Calculated properties

Q: What does DFT-LDA give for Zn₄GeSi₃P₈ [P-4]?
A: The mass per unit volume is 3.717 g/cm³, the mean NN distance is 2.271 Å, the lattice parameter along the a axis is 5.334 Å, the lattice parameter c is 10.46 Å and the mean radius of the first coordination shell around the phosphorus site is 2.284 Å.

Q: What does GGA-PBEsol give for ordered AlAs₀.₅Sb₀.₅ [P-4m2]?
A: The mass per unit volume is 4.018 g/cm³, the mean NN distance is 2.532 Å, the lattice parameter along the a axis is 4.183 Å, the lattice parameter c is 5.922 Å and the average nearest-neighbor distance at the 4-coordinate As site is 2.500 Å.

Task: estimate the GGA-PBEsol result for NaAgB2Te4 [I422].
Answer: mass per unit volume 6.144 g/cm³, mean NN distance 2.466 Å, lattice parameter along the a axis 7.704 Å, lattice parameter c 6.037 Å and average nearest-neighbor distance at the 2-coordinate Te site 2.282 Å

Q: What does GGA-PBE give for HfZr2N3 [I4/mmm]?
A: The mass per unit volume is 9.331 g/cm³, the mean NN distance is 2.266 Å, the lattice parameter along the a axis is 3.232 Å, the lattice parameter c is 13.73 Å and the average nearest-neighbor distance at the 6-coordinate Zr site is 2.294 Å.

When YN (Fm-3m) is measured, the density is 5.89 g/cm³ (X-ray density) and a = 4.877 Å (NaCl type, 296 K).
Task: estimate the GGA-PBE result for B1 yttrium nitride.
Answer: mass per unit volume 5.792 g/cm³, mean NN distance 2.453 Å, lattice parameter along the a axis 4.905 Å and average nearest-neighbor distance at the 6-coordinate Y site 2.453 Å

When Ru2Si3 (P-4c2) is measured, the density is 6.93 g/cm³ (tetragonal, X-ray density) and a = 5.52 Å (tetragonal).
Task: estimate the GGA-PBEsol result for tetragonal ruthenium sesquisilicide.
Answer: mass per unit volume 6.993 g/cm³, mean NN distance 2.319 Å, lattice parameter along the a axis 5.547 Å, lattice parameter c 8.842 Å and mean radius of the first coordination shell around the silicon site 2.400 Å

As measured, CuGaS2 (chalcopyrite, I-42d) has a density of 4.29 g/cm³.
Task: estimate the GGA-PBEsol result for copper gallium sulfide (CuGaS₂) [P3m1].
Answer: mass per unit volume 4.427 g/cm³, mean NN distance 2.232 Å, lattice parameter along the a axis 3.733 Å, lattice parameter c 6.137 Å and average nearest-neighbor distance at the 4-coordinate S site 2.297 Å

Q: What does r²SCAN give for Ba₂PTaO₆ [P4/mmm]?
A: The mass per unit volume is 7.093 g/cm³, the mean NN distance is 2.158 Å, the lattice parameter along the a axis is 4.039 Å and the average nearest-neighbor distance at the 6-coordinate P site is 2.083 Å.

Task: estimate the GGA-PBE result for MgZnIn4O8 [F-43m] (-3% biaxial strain in the (001) plane).
Answer: mass per unit volume 6.241 g/cm³, mean NN distance 2.071 Å, shortest Mg nearest-neighbour distance 2.026 Å, longest Mg bond length in the first coordination shell 2.026 Å and (001) out-of-plane strain 3.201 %

Q: What does GGA-PBE give for KCr₂As₂ [I4/mmm]?
A: The mass per unit volume is 4.212 g/cm³, the mean NN distance is 2.675 Å, the lattice parameter along the a axis is 4.145 Å, the lattice parameter c is 13.45 Å and the average nearest-neighbor distance at the 8-coordinate Cr site is 2.689 Å.

Task: estimate the GGA-PBEsol result for SnSi₂O₆ [C2].
Answer: mass per unit volume 3.531 g/cm³, mean NN distance 1.662 Å, lattice parameter along the a axis 9.195 Å, length of lattice vector b 4.871 Å, lattice parameter c 5.688 Å and ∠(a, c) of the conventional cell 90.71 degrees

As measured, unstrained WO3 (P21/c) has a density of 7.16 g/cm³.
Q: What does GGA-PBEsol give for ReO3-type tungsten trioxide ((110)-plane biaxial strain: +2%)?
A: The mass per unit volume is 6.804 g/cm³, the mean NN distance is 1.917 Å, the shortest W nearest-neighbour distance is 1.909 Å, the longest W bond length in the first coordination shell is 1.942 Å and the (110) out-of-plane strain is -1.533 %.

Q: What does GGA-PBEsol give for GeHgSTe [P4/mmm]?
A: The mass per unit volume is 7.581 g/cm³, the mean NN distance is 2.833 Å, the lattice parameter along the a axis is 4.006 Å, the lattice parameter c is 5.909 Å and the average nearest-neighbor distance at the 6-coordinate Ge site is 2.873 Å.

Q: What does GGA-PBEsol give for ordered Sc₀.₈Ga₀.₂N [C2/m]?
A: The mass per unit volume is 4.877 g/cm³, the mean NN distance is 2.197 Å, the lattice parameter along the a axis is 10.35 Å, the length of lattice vector b is 3.135 Å, the lattice parameter c is 7.655 Å and the ∠(a, c) of the conventional cell is 118.8 degrees.

Task: estimate the r²SCAN result for KRbInNaCl₆ [F-43m].
Answer: mass per unit volume 2.811 g/cm³, mean NN distance 2.762 Å, lattice parameter along the a axis 10.39 Å and average nearest-neighbor distance at the 6-coordinate Na site 2.685 Å

Task: estimate the GGA-PBE result for Zr₂CN [R-3m].
Answer: mass per unit volume 6.856 g/cm³, mean NN distance 2.324 Å, lattice parameter along the a axis 3.291 Å, lattice parameter c 16.15 Å and average nearest-neighbor distance at the 6-coordinate Zr site 2.328 Å

Experiment gives AlCl3 (hexagonal) a density of 2.44 g/cm³ (298 K, fused solid).
Q: What does GGA-PBE give for AlCl3 [P321]?
A: The mass per unit volume is 2.491 g/cm³, the mean NN distance is 2.359 Å, the lattice parameter along the a axis is 6.062 Å, the lattice parameter c is 8.380 Å and the shortest interatomic distance involving Al is 2.353 Å.

Task: estimate the GGA-PBE result for YScN2 [P-1].
Answer: mass per unit volume 5.096 g/cm³, mean NN distance 2.307 Å, lattice parameter along the a axis 5.781 Å, length of lattice vector b 6.678 Å and lattice parameter c 6.687 Å

Task: estimate the r2SCAN+D3(BJ) result for ReSTe [R3m].
Answer: mass per unit volume 9.282 g/cm³, mean NN distance 2.494 Å, lattice parameter along the a axis 3.279 Å, lattice parameter c 19.93 Å and average nearest-neighbor distance at the 6-coordinate Re site 2.562 Å

Q: What does GGA-PBEsol give for Co4NiSn10 [I4/mmm]?
A: The mass per unit volume is 8.555 g/cm³, the mean NN distance is 2.642 Å, the lattice parameter along the a axis is 4.335 Å, the lattice parameter c is 30.61 Å and the average nearest-neighbor distance at the 4-coordinate Sn site is 2.653 Å.

When K2IrF6 (P-3m1) is measured, a = 5.8, c = 4.63 Å (hexagonal, X-ray powder diffraction).
Task: estimate the GGA-PBEsol result for potassium hexafluoroiridate(IV) (K₂IrF₆) [P-3m1].
Answer: mass per unit volume 4.817 g/cm³, mean NN distance 2.140 Å, lattice parameter along the a axis 5.773 Å, lattice parameter c 4.592 Å and average nearest-neighbor distance at the 6-coordinate Ir site 1.952 Å

Task: estimate the rev-vdW-DF2 result for WPI [P-6m2].
Answer: mass per unit volume 9.268 g/cm³, mean NN distance 2.631 Å, lattice parameter along the a axis 3.378 Å, lattice parameter c 12.39 Å and average nearest-neighbor distance at the 3-coordinate P site 2.448 Å

Q: What does r²SCAN give for Al₃Te₄ [Fd-3m]?
A: The mass per unit volume is 4.992 g/cm³, the mean NN distance is 2.707 Å, the lattice parameter along the a axis is 11.63 Å and the mean radius of the first coordination shell around the aluminum site is 2.787 Å.

Q: What does GGA-PBE give for HfSn₃O₈ [P-4m2]?
A: The mass per unit volume is 7.793 g/cm³, the mean NN distance is 2.050 Å, the lattice parameter along the a axis is 3.596 Å, the lattice parameter c is 10.92 Å and the average nearest-neighbor distance at the 4-coordinate Sn site is 2.055 Å.